Calculated properties

interstitially incorporated Co in amorphous Al3O3N, q = +2, E_F = E_g/2 above the VBM, average of the lowest-energy sites of all cells by DFT (r2SCAN) (remark: not checked against measurements; a learned potential made the glass; the glass settled further in some cells) → solution energy (against bulk Co) 2.31 eV, solution energy (against a free Co atom) -2.32 eV
gas-phase reaction AlH2Me → AlH2 + Me by a collision-limit estimate on PBE0-D3(BJ) (remark: not checked against measurements) → log10 of an upper bound on the high-pressure rate constant in s⁻¹ (200 °C) -19.2, log10 of an upper bound on the high-pressure rate constant in s⁻¹ (300 °C) -12.9, log10 of an upper bound on the high-pressure rate constant in s⁻¹ (400 °C) -8.4